Calculated properties

Within LAK on r2SCAN geometries, a Zn atom (bonded to 4 O at 1.92 to 2.06 Å) in amorphous InGaZnO4 quenched at 270 K/ps (defect-free, quenched sample 1) (remark: such values missed their lab check; a learned potential made the glass) is found to have a ⁶⁷Zn NQCC (C_Q) of 18.2 MHz.